We ran r²SCAN+rVV10 with HSE06 band edges on a Li3Sb(110)/Ca3PN(110) heterostructure and found that its Ev(Li3Sb) - Ev(Ca3PN) is 0.0320 eV and its Ec(Li3Sb) - Ec(Ca3PN) is -0.558 eV.

We ran r²SCAN+rVV10 with HSE06 band edges on a KF(100)/TaBO4(110) heterostructure and found that its Ev(KF) - Ev(TaBO4) is -0.487 eV and its Ec(KF) - Ec(TaBO4) is 2.62 eV.

When a SrHCl(001)/cubic ZnS(110) heterostructure is calculated with r²SCAN+rVV10 with HSE06 band edges, the Ev(SrHCl) - Ev(ZnS) is -0.426 eV and the Ec(SrHCl) - Ec(ZnS) is 1.21 eV.

When a KI(110)/IrF3(10-14) heterostructure, coincidence cell 2 is calculated with r²SCAN+rVV10 with HSE06 band edges, the Ev(KI) - Ev(IrF3) is -0.523 eV and the Ec(KI) - Ec(IrF3) is 0.958 eV.